According to DFT-PBEsol, a triangular 10-atom Cu island on the (111) surface of Cu in Fm-3m (unreconstructed, one layer high on the crystal's own sites, 6×6 cell, bounded by B steps (triangular microfacets)) has an energy lowering due to structural relaxation of 0.25 eV, a mean intra-island bond length of 2.466 angstrom and an average height above the clean terrace of 1.95 angstrom.